1. wurtzite AlN, Mn_{Al} center, charge +1, spin 3/2, about Cs symmetry, nucleus: Mn with 4 N at 1.87 to 1.90 Å, part of the defect and with the most spin: PBEsol on HSE06 geometries atomic spin population (Voronoi partitioning) 2.662 electrons
2. InAl3P4 (P-43m), Bi on Al's site, an ordered alloy: hybrid DFT (HSE06) zero-phonon transition energy for electron capture by the q = +1 defect 1.25 eV, lattice relaxation energy for electron capture by the +1 charge state 0.20 eV, mean phonon energy E_ph for capture of an electron by the +1 charge state 42 meV, lower-bound estimate of the Huang–Rhys parameter S for electron trapping in charge state +1 4.7, classical barrier for electron capture by multiphonon emission at a center of charge +1 1.39 eV, free-to-bound emission peak (radiative electron capture, initial q = +1) 1.05 eV
3. Ge-Ge bond breaking in Ge(OH)-Ge by OH⁻ in water, corner site, ten-atom Ge cage with H termination, (111)-face cluster model, 3 additional explicit water molecules, 1 M etchant, direct pathway without adduct formation: LC-ωPBE-D3(BJ)/SMD//B3LYP-D4 (remark: this method missed its lab check) Gibbs free energy of the reactant complex relative to the separated reactants at 25 °C 15.4 kJ mol⁻¹, ΔG(separated reactants → intermediate) at 25 °C, with the bond cleaved and a new substituent on the central atom 78.2 kJ mol⁻¹, ΔG‡(TS2, H transfer) measured from the separated reactants at 25 °C 106.0 kJ mol⁻¹, relative free energy of the product complex (PC) at 25 °C, with the sum of the isolated reactants set to zero 36.3 kJ mol⁻¹
4. monoclinic Ga₂O₃, Mg_{Ga}–Fe_{Ga} center, charge 0, spin 2, on the Ga site with 6 O at a mean 2.00 Å and the Ga site with 6 O at a mean 2.00 Å, about C1 symmetry, nucleus: Ga with 6 O at 1.92 to 2.11 Å, 3.06 Å from the atom with the most spin: DD-PBE0 on HSE06 geometries C_Q(⁶⁹Ga) 14.3 MHz, atomic spin population (Voronoi partitioning) 0.003 electrons